Calculated properties

At the DFT (r2SCAN) level, the vacancy-S pair (Va(Si)–S(O)) in α-quartz silica (space group P3221, no. 154) (defect charge of +2) (remark: such values missed their lab check; an unsure alignment) shows an initial-state O 1s binding-energy shift from the perfect crystal (one atom 2.1 Å from the defect's centre) of 3.45 eV, an initial-state O 1s binding-energy shift from the perfect crystal (one atom 2.3 Å from the defect's centre) of 3.34 eV, an initial-state O 1s binding-energy shift from the perfect crystal (one atom 2.6 Å from the defect's centre) of 1.77 eV, an initial-state Si 2p binding-energy shift from the perfect crystal (one atom 2.8 Å from the defect's centre) of 2.30 eV, an initial-state O 1s binding-energy shift from the perfect crystal (mean over 2 atoms 2.9 Å from the defect's centre) of 1.85 eV and an initial-state O 1s binding-energy shift from the perfect crystal (one atom 3.0 Å from the defect's centre) of 3.29 eV.

According to DFT (r2SCAN), the vacancy-F pair (Va(Hf)–F(O)) in ordered Hf0.5Zr0.5O2 (space group Pc, no. 7) (polar orthorhombic phase, alternating Hf/Zr (001) layers, charge state -3, O site coordinated by 2 Hf (2.04–2.13 Å) and 1 Zr (2.17 Å)) (remark: such values missed their lab check) has an initial-state O 1s binding-energy shift from the perfect crystal (one atom 2.3 Å from the defect's centre) of -0.99 eV, an initial-state O 1s binding-energy shift from the perfect crystal (one atom 2.6 Å from the defect's centre) of -0.91 eV, an initial-state O 1s binding-energy shift from the perfect crystal (one atom 2.8 Å from the defect's centre, the lower in value of 2 sorts there) of -1.10 eV, an initial-state O 1s binding-energy shift from the perfect crystal (one atom 2.8 Å from the defect's centre, the higher in value of 2 sorts there) of -0.94 eV, an initial-state O 1s binding-energy shift from the perfect crystal (one atom 2.9 Å from the defect's centre) of -0.39 eV and an initial-state O 1s binding-energy shift from the perfect crystal (one atom 3.1 Å from the defect's centre, the 3rd highest in value of 3 sorts there) of -1.12 eV.

At the DFT (r2SCAN) level, Ga on In's site next to interstitial O in bixbyite In2O3 (space group Ia-3) (charge +2, on the In site with 6 O at 2.13 to 2.23 Å) (remark: such values missed their lab check) shows an initial-state O 1s binding-energy shift from the perfect crystal (one atom 2.4 Å from the defect's centre, the higher in value of 2 sorts there) of 1.27 eV, an initial-state O 1s binding-energy shift from the perfect crystal (one atom 4.0 Å from the defect's centre) of 0.62 eV, an initial-state O 1s binding-energy shift from the perfect crystal (one atom 4.2 Å from the defect's centre, the lower in value of 2 sorts there) of 0.57 eV and an initial-state O 1s binding-energy shift from the perfect crystal (one atom 4.2 Å from the defect's centre, the higher in value of 2 sorts there) of 0.87 eV.

At the DFT (r2SCAN) level, interstitial Ag (Ag(i)) in m-hafnium oxide (defect charge of +1) (remark: such values missed their lab check) shows an initial-state O 1s binding-energy shift from the perfect crystal (one atom 3.2 Å from the defect's centre) of 0.19 eV, an initial-state O 1s binding-energy shift from the perfect crystal (one atom 3.3 Å from the defect's centre) of 0.27 eV and an initial-state O 1s binding-energy shift from the perfect crystal (one atom 4.4 Å from the defect's centre) of 0.38 eV.

According to DFT (r2SCAN), a vacant Ge site (Va(Ge)) in quartz-type germanium dioxide (defect charge of -4) (remark: such values missed their lab check; an unsure alignment) has an initial-state O 1s binding-energy shift from the perfect crystal (one atom 2.4 Å from the defect's centre) of -3.14 eV, an initial-state O 1s binding-energy shift from the perfect crystal (one atom 2.5 Å from the defect's centre) of -2.99 eV, an initial-state O 1s binding-energy shift from the perfect crystal (one atom 3.0 Å from the defect's centre) of -2.92 eV, an initial-state O 1s binding-energy shift from the perfect crystal (one atom 3.1 Å from the defect's centre) of -2.98 eV, an initial-state Ge 2p binding-energy shift from the perfect crystal (one atom 3.3 Å from the defect's centre) of -2.37 eV and an initial-state Ge 2p binding-energy shift from the perfect crystal (one atom 3.4 Å from the defect's centre) of -2.38 eV.

According to DFT (r2SCAN), the vacancy-N pair (Va(O)–N(O)) in cubic yttrium oxide (space group Ia-3, no. 206) (defect charge of +1) (remark: such values missed their lab check) has an initial-state O 1s binding-energy shift from the perfect crystal (one atom 3.3 Å from the defect's centre) of 0.53 eV, an initial-state O 1s binding-energy shift from the perfect crystal (one atom 3.4 Å from the defect's centre) of 0.55 eV, an initial-state O 1s binding-energy shift from the perfect crystal (one atom 3.6 Å from the defect's centre, the lower in value of 2 sorts there) of 0.11 eV, an initial-state O 1s binding-energy shift from the perfect crystal (one atom 3.6 Å from the defect's centre, the higher in value of 2 sorts there) of 0.40 eV, an initial-state O 1s binding-energy shift from the perfect crystal (one atom 4.0 Å from the defect's centre) of 0.60 eV and an initial-state O 1s binding-energy shift from the perfect crystal (one atom 4.1 Å from the defect's centre) of 0.50 eV.

At the DFT (r2SCAN) level, the H-La pair (H(i)–La(Al)) in sapphire (alumina) (defect charge of -1) (remark: such values missed their lab check) shows an initial-state O 1s binding-energy shift from the perfect crystal (one atom 3.3 Å from the defect's centre, the lower in value of 2 sorts there) of -0.68 eV, an initial-state O 1s binding-energy shift from the perfect crystal (one atom 3.3 Å from the defect's centre, the higher in value of 2 sorts there) of -0.30 eV, an initial-state O 1s binding-energy shift from the perfect crystal (one atom 3.4 Å from the defect's centre) of -0.37 eV, an initial-state O 1s binding-energy shift from the perfect crystal (one atom 3.7 Å from the defect's centre, the lower in value of 2 sorts there) of -0.89 eV, an initial-state O 1s binding-energy shift from the perfect crystal (one atom 3.7 Å from the defect's centre, the higher in value of 2 sorts there) of -0.78 eV and an initial-state O 1s binding-energy shift from the perfect crystal (one atom 4.2 Å from the defect's centre) of -0.71 eV.

At the DFT (r2SCAN) level, Sb at the Ti position (Sb(Ti)) in anatase titanium dioxide (defect charge of +1) (remark: such values missed their lab check) shows an initial-state O 1s binding-energy shift from the perfect crystal (mean over 6 atoms 2.0 Å from the defect's centre) of 0.25 eV, an initial-state O 1s binding-energy shift from the perfect crystal (one atom 3.9 Å from the defect's centre) of 0.08 eV and an initial-state O 1s binding-energy shift from the perfect crystal (mean over 2 atoms 4.8 Å from the defect's centre) of 0.14 eV.